Relaxed structures from a DFT study of these cases:
- an O vacancy with added N near the interface of monoclinic HfO2(001) on amorphous SiO2
- an O vacancy near the interface of monoclinic HfO2(001) on amorphous SiO2

They can include metastable forms and reference structures, such as a clean host or a free molecule. Learned potentials proposed many of the starting structures, and made any amorphous part.

A periodic cell (Hf50NO177Si39, charge +2, net moment 1 μB), relaxed in r2SCAN:
267
Lattice="11.4649 0 0 0.1224 11.5557 0 0 0 26.6217" pbc="T T T"
O 0.528 4.066 0.024
O 10.47 1.83 0.071
O 2.88 8.63 0.061
O 7.931 8.841 0.098
O 3.428 11.301 0.072
O 1.192 6.71 0.206
O 6.098 4.145 0.281
O 2.761 2.275 0.487
O 9.644 5.269 0.544
O 0.582 9.284 0.485
O 7.439 0.25 0.596
Hf 5.667 11.391 0.625
O 5.478 6.993 0.709
Hf 3.566 6.767 0.873
Hf 9.984 9.008 0.94
Hf 0.759 2.225 1.185
Hf 7.717 4.497 1.198
Hf 4.68 3.176 1.346
Hf 9.107 0.791 1.366
Hf 2.385 10.082 1.516
Hf 0.119 5.569 1.558
Hf 6.811 7.995 1.648
O 3.577 4.905 1.734
O 1.159 0.298 1.752
O 8.277 2.695 1.791
O 5.819 9.723 1.862
O 10.618 7.348 1.99
O 5.447 1.447 2.349
O 7.729 6.163 2.441
O 10.105 10.692 2.378
O 0.887 3.761 2.522
O 3.26 8.338 2.544
O 10.787 1.748 2.716
O 8.595 8.672 2.701
O 6.271 4.029 2.806
O 1.621 6.256 2.849
O 3.82 10.956 2.767
O 3.507 2.845 3.202
O 10.305 5.11 3.233
O 8.116 0.56 3.264
O 1.217 9.726 3.256
O 5.863 7.576 3.472
Hf 7.116 2.293 3.648
Hf 0.302 11.546 3.611
Hf 2.597 4.613 3.666
Hf 9.47 6.963 3.672
Hf 4.804 9.341 3.712
Hf 3.957 1.049 3.983
Hf 10.831 3.349 4.123
Hf 6.291 5.688 4.138
Hf 1.74 7.927 4.098
Hf 8.635 10.301 4.059
O 1.91 0.788 4.378
O 6.621 10.04 4.441
O 8.825 3.024 4.515
O 4.292 5.384 4.474
O 11.193 7.557 4.559
O 5.838 1.314 5.026
O 10.508 10.541 5.03
O 1.277 3.633 5.086
O 8.19 5.925 5.104
O 3.614 8.24 5.142
O 11.115 1.458 5.316
O 8.904 8.39 5.343
O 4.335 10.719 5.332
O 6.564 3.784 5.387
O 2.033 6.071 5.434
O 3.571 2.053 5.877
O 1.329 8.967 5.92
O 8.242 11.316 5.923
O 10.475 4.376 5.968
O 5.924 6.596 6.037
Hf 1.579 1.724 6.217
Hf 8.451 4.067 6.321
Hf 10.809 8.63 6.299
Hf 6.24 10.979 6.262
Hf 3.904 6.36 6.352
Hf 9.858 0.429 6.667
Hf 5.283 2.754 6.692
Hf 7.666 7.362 6.745
Hf 3.075 9.651 6.704
Hf 0.751 5.061 6.757
O 2.094 11.437 7.017
O 6.672 9.138 7.083
O 8.98 2.275 7.187
O 4.32 4.537 7.158
O 11.282 6.846 7.222
O 10.83 10.299 7.626
O 6.191 1.077 7.671
O 1.613 3.338 7.702
O 8.539 5.667 7.76
O 3.961 7.961 7.756
O 0.066 1.283 7.903
O 4.737 10.545 7.919
O 6.981 3.633 8.002
O 9.319 8.215 7.984
O 2.402 5.91 8.069
O 4.199 2.432 8.524
O 1.981 9.307 8.519
O 8.821 0.144 8.55
O 11.116 4.694 8.684
O 6.618 7.048 8.658
Hf 1.052 11.096 8.842
Hf 7.879 1.905 8.913
Hf 5.622 8.825 8.908
Hf 3.265 4.208 8.956
Hf 10.202 6.517 9.001
Hf 0.088 2.811 9.232
Hf 4.65 0.607 9.262
Hf 9.35 9.851 9.31
Hf 7.031 5.23 9.386
Hf 2.462 7.561 9.432
O 2.632 0.304 9.646
O 7.359 9.53 9.715
O 5.026 4.901 9.848
O 0.488 7.095 9.925
O 9.633 2.617 9.989
O 11.227 10.131 10.191
O 6.527 0.849 10.259
O 1.738 3.314 10.379
O 8.892 5.445 10.422
O 4.391 7.745 10.387
O 0.373 1.025 10.522
O 5.09 10.236 10.497
O 7.228 3.313 10.571
O 9.625 7.976 10.615
O 2.81 5.622 10.684
O 4.215 1.677 11.043
O 2.079 8.78 11.142
O 8.924 10.944 11.133
O 6.643 6.157 11.431
Hf 2.233 1.201 11.525
Hf 4.685 5.93 11.632
Hf 7.024 10.422 11.591
Hf 8.947 3.656 11.709
Hf 0.104 8.253 11.688
Hf 6.023 2.146 11.804
Hf 10.701 11.525 11.827
Hf 3.835 9.444 11.896
O 11.05 4.191 12.054
Hf 1.648 4.657 12.08
Hf 8.427 7.062 12.057
O 2.969 11.124 12.287
O 7.47 8.714 12.406
O 4.943 3.857 12.529
O 1.389 6.838 12.69
O 10.972 9.825 12.693
O 9.557 1.683 12.783
O 7.155 0.612 12.873
O 2.49 2.898 12.856
O 10.376 7.052 12.944
O 3.98 7.663 12.999
O 0.669 0.667 13.119
O 7.489 3.007 13.102
O 8.838 5.131 13.078
O 5.414 10.47 13.066
N 11.347 4.726 13.312
O 3.189 5.365 13.379
O 4.736 1.551 13.575
Si 3.952 3.058 13.582
Si 8.182 1.634 13.665
Si 2.688 6.899 13.664
Si 9.957 5.85 14.089
Si 5.014 0.004 14.24
O 1.573 9.831 14.278
Si 0.84 11.318 14.461
O 8.682 6.903 14.627
O 3.896 10.988 15.047
O 10.79 11.077 15.033
O 3.787 3.381 15.107
O 2.308 7.449 15.13
O 8.181 1.619 15.278
O 6.113 0.215 15.383
O 10.49 5.344 15.57
Si 1.597 8.841 15.587
O 1.547 0.458 15.685
O 8.971 9.254 15.82
Si 8.496 7.709 16.019
O 11.512 8.702 16.011
Si 10.41 9.915 16.112
Si 6.862 1.349 16.25
Si 2.915 11.16 16.31
O 5.976 2.709 16.399
Si 4.582 3.551 16.503
O 6.967 7.688 16.489
O 4.759 5.145 16.654
O 2.429 9.655 16.721
Si 10.477 5.82 17.152
O 9.351 6.984 17.197
O 3.504 0.375 17.514
O 0.464 6.434 17.493
O 3.569 3.006 17.622
O 4.708 7.674 17.623
O 10.455 10.585 17.557
O 7.196 0.768 17.709
Si 6.216 8.269 17.8
O 6.453 9.856 17.802
Si 4.366 6.106 17.907
O 10.201 4.693 18.314
O 2.836 5.951 18.317
Si 3.151 1.676 18.432
Si 7.095 11.039 18.709
O 1.581 1.617 18.769
Si 1.385 6.386 18.825
O 5.298 5.554 19.1
Si 10.163 10.678 19.14
O 6.766 7.716 19.231
O 8.55 10.697 19.345
O 1.445 7.817 19.544
O 10.774 0.451 19.673
O 4.078 1.662 19.73
Si 10.869 4.432 19.812
O 0.766 5.306 19.85
O 10.839 9.417 19.897
O 5.995 11.273 19.864
Si 0.505 1.488 19.985
Si 6.299 6.393 20.041
O 11.238 2.904 20.11
O 7.56 5.472 20.376
Si 0.824 8.964 20.473
O 1.901 10.187 20.478
Si 4.931 0.715 20.717
O 9.925 4.86 21.055
O 1.332 1.038 21.323
O 5.485 6.735 21.41
O 5.999 1.639 21.493
Si 8.44 4.996 21.641
O 3.923 11.511 21.631
Si 2.31 11.239 21.659
O 5.281 4.114 21.923
O 0.629 8.479 22.012
O 7.822 3.576 22.197
Si 6.325 2.95 22.36
Si 5.059 5.616 22.5
O 8.361 6.158 22.793
O 3.56 5.745 23.028
O 1.799 10.57 23.07
Si 0.793 9.304 23.393
O 6.003 5.758 23.812
O 6.059 2.442 23.888
O 10.819 9.795 23.929
Si 7.374 6.546 24.032
O 10.111 0.677 24.298
O 1.68 4.709 24.328
O 7.078 8.109 24.278
O 11.243 2.961 24.381
Si 3.211 5.148 24.499
O 8.296 10.348 24.456
O 3.516 1.392 24.559
O 1.333 8.335 24.572
O 10.658 5.459 24.75
Si 9.819 10.731 24.764
Si 4.792 2.399 24.864
O 4.104 3.849 24.908
Si 0.316 4.342 25.033
Si 11.074 1.591 25.169
Si 7.271 9.384 25.266
O 8.084 5.978 25.394
O 3.468 6.209 25.641
O 1.104 1.046 25.656
O 5.943 10.188 25.679
Si 9.655 6.175 25.785
Si 2.739 1.067 25.946
O 10.115 7.687 25.998
Si 1.38 8.187 26.169
O 5.193 1.804 26.346
O 9.969 10.746 26.39

A periodic cell (Hf50NO177Si39, charge +2, net moment 1 μB), relaxed in r2SCAN:
267
Lattice="11.4649 0 0 0.1224 11.5557 0 0 0 26.6217" pbc="T T T"
O 0.523 4.071 0.033
O 10.472 1.833 0.082
O 2.878 8.633 0.079
O 7.926 8.845 0.107
O 3.428 11.307 0.082
O 1.18 6.717 0.204
O 6.1 4.149 0.283
O 2.761 2.28 0.496
O 9.639 5.277 0.546
O 0.58 9.293 0.497
O 7.438 0.248 0.608
Hf 5.665 11.396 0.643
O 5.467 6.992 0.733
Hf 3.554 6.769 0.898
Hf 9.982 9.012 0.951
Hf 0.761 2.227 1.194
Hf 7.717 4.497 1.204
Hf 9.107 0.79 1.376
Hf 4.684 3.18 1.356
Hf 2.386 10.087 1.531
Hf 0.118 5.575 1.564
O 3.574 4.899 1.739
Hf 6.808 7.996 1.659
O 1.165 0.303 1.765
O 8.274 2.693 1.79
O 5.817 9.724 1.873
O 10.616 7.351 1.994
O 5.447 1.447 2.355
O 7.729 6.163 2.449
O 10.107 10.692 2.389
O 0.889 3.765 2.529
O 3.264 8.341 2.56
O 10.79 1.747 2.725
O 8.594 8.672 2.709
O 6.268 4.03 2.804
O 1.631 6.264 2.841
O 3.821 10.958 2.782
O 3.511 2.846 3.218
O 10.311 5.115 3.236
O 8.119 0.56 3.273
O 1.222 9.728 3.269
O 5.869 7.579 3.487
Hf 7.112 2.292 3.649
Hf 0.308 11.548 3.625
Hf 2.597 4.615 3.672
Hf 9.471 6.964 3.68
Hf 4.806 9.341 3.727
Hf 3.948 1.048 4.002
Hf 10.832 3.35 4.125
Hf 6.292 5.686 4.143
Hf 1.745 7.927 4.11
Hf 8.64 10.302 4.069
O 1.907 0.785 4.4
O 6.625 10.035 4.447
O 8.827 3.033 4.497
O 4.293 5.395 4.468
O 11.197 7.565 4.56
O 5.838 1.306 5.028
O 10.518 10.539 5.041
O 1.28 3.628 5.093
O 8.191 5.923 5.108
O 3.619 8.237 5.16
O 11.117 1.462 5.33
O 6.566 3.773 5.373
O 2.034 6.067 5.425
O 8.907 8.383 5.354
O 4.338 10.71 5.352
O 3.566 2.036 5.897
O 1.337 8.961 5.937
O 8.253 11.296 5.928
O 10.472 4.375 5.961
O 5.929 6.583 6.053
Hf 1.567 1.73 6.251
Hf 8.451 4.056 6.311
Hf 10.813 8.633 6.304
Hf 6.251 10.958 6.274
Hf 3.904 6.356 6.354
Hf 9.869 0.43 6.679
Hf 5.294 2.73 6.682
Hf 3.081 9.646 6.729
Hf 0.753 5.046 6.752
Hf 7.67 7.349 6.756
O 2.089 11.434 7.038
O 8.942 2.25 7.144
O 4.326 4.517 7.125
O 6.675 9.118 7.099
O 11.287 6.844 7.214
O 10.845 10.295 7.643
O 6.192 1.047 7.661
O 1.62 3.347 7.708
O 8.541 5.649 7.766
O 3.968 7.95 7.774
O 4.747 10.518 7.938
O 0.061 1.308 7.951
O 6.969 3.626 7.987
O 9.325 8.209 7.992
O 2.412 5.911 8.055
O 8.807 0.116 8.53
O 4.245 2.411 8.531
O 11.12 4.692 8.646
O 1.989 9.3 8.555
O 6.635 7.033 8.695
Hf 7.87 1.886 8.892
Hf 3.295 4.18 8.922
Hf 5.624 8.801 8.927
Hf 1.051 11.112 8.851
Hf 10.212 6.507 8.98
Hf 4.673 0.583 9.274
Hf 0.112 2.866 9.348
Hf 9.343 9.859 9.304
Hf 7.034 5.189 9.393
Hf 2.442 7.539 9.432
O 2.667 0.25 9.653
O 7.364 9.536 9.715
O 5.031 4.894 9.85
O 9.601 2.49 9.911
O 0.468 7.103 9.924
O 11.236 10.083 10.211
O 6.56 0.823 10.258
O 1.971 3.147 10.299
O 8.903 5.45 10.43
O 4.367 7.707 10.417
O 0.414 0.979 10.534
O 7.296 3.305 10.543
O 5.101 10.183 10.532
O 9.612 7.968 10.629
O 2.754 5.562 10.662
O 4.28 1.591 11.077
O 8.942 10.936 11.135
O 2.057 8.686 11.217
O 11.225 3.894 11.402
Hf 2.291 1.137 11.522
O 6.646 6.114 11.501
Hf 9.16 3.647 11.625
Hf 4.656 5.906 11.638
Hf 11.508 8.355 11.646
Hf 7.029 10.444 11.588
Hf 10.586 0.016 11.836
Hf 6.096 2.174 11.794
Hf 1.585 4.483 11.925
Hf 3.847 9.373 11.947
Hf 8.412 7.049 12.021
O 2.973 11.044 12.302
O 7.477 8.696 12.367
O 4.97 3.815 12.497
O 1.337 6.802 12.718
O 10.978 9.88 12.723
O 9.618 1.675 12.805
O 2.488 2.851 12.849
O 7.19 0.661 12.876
O 7.595 3.075 13.047
O 0.7 0.667 13.123
O 9.242 5.059 13.094
O 10.347 7.215 13.083
O 3.913 7.6 13.053
O 5.444 10.466 13.089
O 3.279 5.31 13.274
O 4.745 1.553 13.596
Si 3.958 3.057 13.558
Si 8.222 1.699 13.656
N 0.991 5.753 13.705
Si 2.687 6.751 13.806
Si 9.861 6.067 14.19
Si 5.033 0.014 14.251
O 1.592 9.846 14.303
Si 0.861 11.332 14.47
O 8.477 6.857 14.655
O 3.795 3.423 15.08
O 3.93 10.983 15.079
O 10.817 11.089 15.065
O 2.401 7.504 15.205
O 8.187 1.687 15.273
O 6.143 0.238 15.385
O 10.523 5.44 15.531
Si 1.628 8.87 15.616
O 1.578 0.498 15.674
O 8.983 9.226 15.74
Si 8.411 7.739 16.037
O 11.529 8.69 15.998
Si 10.416 9.893 16.092
Si 6.871 1.394 16.24
Si 2.93 11.198 16.321
O 5.971 2.749 16.391
Si 4.575 3.59 16.482
O 6.904 7.753 16.532
O 4.739 5.191 16.645
O 2.411 9.712 16.764
Si 10.472 5.864 17.148
O 9.305 6.989 17.167
O 3.516 0.423 17.523
O 0.44 6.49 17.513
O 3.56 3.051 17.603
O 10.395 10.513 17.556
O 7.203 0.816 17.705
O 4.656 7.72 17.656
Si 6.152 8.334 17.845
O 6.413 9.915 17.818
Si 4.34 6.138 17.91
O 10.19 4.716 18.279
O 2.81 5.963 18.313
Si 3.146 1.728 18.426
Si 7.078 11.099 18.713
O 1.573 1.663 18.753
Si 1.369 6.406 18.841
O 5.28 5.592 19.098
Si 10.137 10.675 19.137
O 6.715 7.775 19.265
O 8.525 10.73 19.355
O 10.774 0.454 19.612
O 1.431 7.827 19.572
O 4.06 1.729 19.735
Si 10.842 4.442 19.79
O 0.744 5.306 19.839
O 10.813 9.429 19.92
O 5.974 11.337 19.861
Si 0.483 1.504 19.953
O 11.189 2.909 20.075
Si 6.264 6.433 20.056
O 7.534 5.52 20.377
Si 0.804 8.982 20.491
O 1.877 10.206 20.479
Si 4.903 0.768 20.718
O 9.896 4.883 21.023
O 1.296 1.06 21.301
O 5.447 6.762 21.422
O 5.974 1.673 21.508
Si 8.419 5.028 21.633
O 3.892 11.553 21.616
Si 2.281 11.269 21.653
O 5.263 4.142 21.932
O 0.621 8.497 22.029
O 7.805 3.608 22.187
Si 6.309 2.982 22.372
Si 5.04 5.641 22.517
O 8.355 6.183 22.789
O 3.545 5.767 23.052
O 1.776 10.604 23.067
Si 0.786 9.328 23.407
O 6 5.778 23.816
O 6.06 2.471 23.9
O 10.808 9.804 23.941
Si 7.372 6.566 24.036
O 10.108 0.685 24.308
O 1.675 4.712 24.34
O 7.073 8.126 24.282
O 11.238 2.967 24.39
Si 3.203 5.158 24.521
O 8.288 10.363 24.47
O 3.519 1.401 24.567
O 1.341 8.366 24.583
O 10.655 5.467 24.754
Si 9.811 10.742 24.778
Si 4.792 2.412 24.877
O 4.1 3.86 24.919
Si 0.309 4.348 25.043
Si 11.074 1.597 25.18
Si 7.264 9.397 25.279
O 8.084 5.991 25.39
O 1.106 1.051 25.661
O 3.461 6.216 25.662
O 5.935 10.196 25.692
Si 9.653 6.186 25.79
Si 2.741 1.073 25.955
O 10.112 7.698 26.001
Si 1.379 8.198 26.18
O 5.195 1.81 26.355
O 9.965 10.754 26.403

A periodic cell (Hf50NO177Si39, charge +2, net moment 1 μB), relaxed in r2SCAN:
267
Lattice="11.4649 0 0 0.1224 11.5557 0 0 0 26.6217" pbc="T T T"
O 0.53 4.079 0.036
O 10.468 1.845 0.085
O 2.88 8.64 0.083
O 7.925 8.847 0.105
O 3.425 11.312 0.086
O 1.191 6.722 0.217
O 6.092 4.154 0.285
O 2.759 2.286 0.496
O 9.639 5.28 0.55
O 0.578 9.297 0.503
O 7.436 0.254 0.609
Hf 5.665 11.399 0.63
O 5.473 6.995 0.728
Hf 3.559 6.772 0.886
Hf 9.978 9.018 0.952
Hf 0.757 2.234 1.198
Hf 7.71 4.506 1.204
Hf 9.104 0.8 1.378
Hf 4.675 3.184 1.355
Hf 2.382 10.092 1.537
Hf 0.114 5.58 1.569
O 3.567 4.909 1.743
Hf 6.803 8.008 1.66
O 1.16 0.31 1.77
O 8.266 2.702 1.792
O 5.803 9.731 1.869
O 10.613 7.359 1.998
O 5.438 1.455 2.355
O 7.723 6.172 2.449
O 10.101 10.701 2.392
O 0.882 3.771 2.534
O 3.255 8.343 2.565
O 10.783 1.755 2.727
O 8.589 8.682 2.706
O 6.26 4.039 2.807
O 3.809 10.963 2.792
O 1.615 6.266 2.862
O 3.501 2.852 3.217
O 10.303 5.123 3.239
O 8.112 0.571 3.275
O 1.214 9.735 3.274
O 5.861 7.587 3.488
Hf 0.178 0 3.627
Hf 7.103 2.301 3.65
Hf 2.59 4.621 3.679
Hf 9.463 6.973 3.679
Hf 4.795 9.348 3.73
Hf 3.939 1.056 4.005
Hf 10.823 3.36 4.129
Hf 6.281 5.695 4.144
Hf 1.737 7.933 4.117
Hf 8.63 10.311 4.069
O 1.898 0.796 4.406
O 6.615 10.049 4.444
O 8.817 3.047 4.5
O 4.283 5.402 4.476
O 11.187 7.571 4.567
O 5.827 1.316 5.031
O 10.508 10.549 5.043
O 1.269 3.639 5.101
O 8.179 5.934 5.108
O 3.611 8.245 5.166
O 11.106 1.474 5.332
O 8.894 8.393 5.345
O 6.554 3.784 5.377
O 2.026 6.079 5.445
O 4.327 10.718 5.356
O 3.555 2.05 5.9
O 1.328 8.973 5.945
O 8.242 11.304 5.931
O 10.461 4.391 5.966
O 5.918 6.589 6.057
Hf 1.555 1.743 6.254
Hf 8.439 4.072 6.313
Hf 10.801 8.648 6.302
Hf 6.239 10.97 6.273
Hf 3.895 6.366 6.366
Hf 9.857 0.446 6.681
Hf 5.283 2.743 6.686
Hf 3.072 9.654 6.735
Hf 0.737 5.062 6.764
Hf 7.66 7.362 6.75
O 2.082 11.444 7.042
O 8.928 2.267 7.143
O 4.314 4.528 7.14
O 6.652 9.122 7.091
O 11.285 6.866 7.23
O 10.836 10.31 7.642
O 6.18 1.06 7.664
O 1.609 3.363 7.718
O 8.528 5.666 7.767
O 3.956 7.96 7.78
O 0.051 1.323 7.95
O 4.738 10.533 7.937
O 6.955 3.644 7.994
O 9.31 8.229 7.969
O 2.401 5.92 8.086
O 8.799 0.138 8.53
O 4.231 2.421 8.536
O 1.981 9.307 8.578
O 11.109 4.713 8.659
O 6.622 7.046 8.703
Hf 1.041 11.127 8.845
Hf 7.863 1.904 8.895
Hf 3.272 4.183 8.932
Hf 5.609 8.811 8.922
Hf 10.196 6.535 8.987
Hf 4.669 0.596 9.276
Hf 9.329 9.87 9.293
Hf 0.1 2.885 9.358
Hf 7.025 5.206 9.399
Hf 2.419 7.544 9.46
O 2.666 0.249 9.659
O 7.343 9.582 9.69
O 9.587 2.499 9.913
O 5.002 4.899 9.873
O 0.447 7.117 9.962
O 11.222 10.108 10.203
O 6.548 0.85 10.265
O 1.981 3.139 10.309
O 8.886 5.472 10.421
O 4.356 7.705 10.429
O 0.415 0.992 10.523
O 7.281 3.327 10.55
O 5.085 10.203 10.519
O 9.569 8.007 10.581
O 2.71 5.575 10.724
O 4.275 1.607 11.092
O 8.937 10.949 11.135
O 2.056 8.659 11.271
O 11.235 3.826 11.391
Hf 2.284 1.133 11.518
O 6.618 6.096 11.517
Hf 9.162 3.683 11.633
Hf 4.648 5.891 11.643
Hf 11.471 8.438 11.634
Hf 7.026 10.467 11.574
Hf 10.566 0.088 11.827
Hf 6.089 2.208 11.797
Hf 3.858 9.398 11.935
Hf 1.594 4.429 11.973
Hf 8.409 7.074 12.035
O 7.422 8.705 12.333
O 2.974 11.048 12.314
O 4.909 3.835 12.555
O 11.01 9.981 12.726
O 9.609 1.713 12.822
O 7.183 0.702 12.868
O 2.479 2.808 12.886
O 9.35 5.114 13.03
O 1.157 6.921 13.028
O 10.242 7.423 12.986
O 0.708 0.674 13.119
O 7.589 3.121 13.059
O 3.94 7.626 13.067
O 5.453 10.465 13.076
O 3.082 5.348 13.342
N 0.435 5.74 13.392
O 4.748 1.524 13.621
Si 3.947 2.993 13.599
Si 8.208 1.738 13.666
Si 2.721 6.848 13.796
Si 10.13 6.101 14.091
O 1.602 9.786 14.301
Si 5.173 11.537 14.263
Si 0.865 11.286 14.438
O 8.644 6.824 14.624
O 3.764 3.398 15.104
O 3.96 10.916 15.084
O 10.837 11.067 15.077
O 8.176 1.7 15.279
O 2.365 7.423 15.25
O 6.168 0.206 15.386
O 10.605 5.45 15.545
O 1.606 0.452 15.633
Si 1.617 8.832 15.636
O 8.993 9.208 15.752
Si 8.478 7.681 15.998
O 11.521 8.664 16.008
Si 10.416 9.88 16.104
Si 6.873 1.371 16.251
Si 2.942 11.158 16.308
O 5.947 2.706 16.4
Si 4.561 3.561 16.5
O 6.956 7.696 16.479
O 4.737 5.159 16.642
O 2.417 9.675 16.765
Si 10.513 5.853 17.147
O 9.341 6.973 17.18
O 3.526 0.398 17.5
O 0.47 6.496 17.549
O 3.547 3.028 17.623
O 4.707 7.686 17.625
O 10.415 10.512 17.564
O 7.214 0.784 17.709
Si 6.216 8.281 17.799
O 6.463 9.867 17.797
Si 4.367 6.116 17.907
O 10.234 4.7 18.284
O 2.844 5.958 18.338
Si 3.149 1.687 18.426
Si 7.098 11.054 18.708
O 1.579 1.602 18.756
Si 1.4 6.392 18.87
O 5.316 5.556 19.082
Si 10.154 10.651 19.147
O 6.769 7.724 19.226
O 8.543 10.7 19.363
O 10.781 0.427 19.648
O 1.474 7.807 19.613
O 4.073 1.68 19.726
Si 10.873 4.424 19.794
O 0.777 5.285 19.862
O 10.838 9.399 19.913
O 5.986 11.29 19.852
Si 0.498 1.477 19.968
Si 6.302 6.399 20.035
O 11.219 2.889 20.076
O 7.562 5.481 20.374
Si 0.825 8.967 20.505
O 1.893 10.195 20.494
Si 4.926 0.731 20.712
O 9.922 4.852 21.032
O 1.321 1.049 21.315
O 5.476 6.739 21.396
O 5.998 1.651 21.488
Si 8.444 5 21.636
O 3.918 11.53 21.628
Si 2.305 11.256 21.666
O 5.277 4.122 21.923
O 0.623 8.497 22.045
O 7.819 3.585 22.196
Si 6.321 2.959 22.361
Si 5.058 5.626 22.497
O 8.372 6.165 22.785
O 3.563 5.759 23.035
O 1.798 10.595 23.082
Si 0.795 9.33 23.418
O 6.012 5.772 23.801
O 6.053 2.446 23.887
Si 7.384 6.558 24.025
O 10.822 9.819 23.954
O 10.1 0.697 24.314
O 1.684 4.719 24.337
O 7.087 8.12 24.274
O 11.244 2.976 24.393
Si 3.215 5.16 24.507
O 8.294 10.361 24.468
O 3.51 1.402 24.568
O 1.34 8.361 24.593
O 10.666 5.475 24.76
Si 9.813 10.75 24.782
Si 4.79 2.407 24.869
O 4.109 3.86 24.908
Si 0.32 4.356 25.045
Si 11.071 1.607 25.183
Si 7.269 9.391 25.272
O 8.09 5.987 25.386
O 1.1 1.055 25.668
O 3.471 6.219 25.651
O 5.94 10.193 25.684
Si 9.656 6.187 25.792
Si 2.736 1.076 25.957
O 10.114 7.7 26.007
Si 1.379 8.202 26.188
O 5.192 1.812 26.35
O 9.963 10.763 26.408
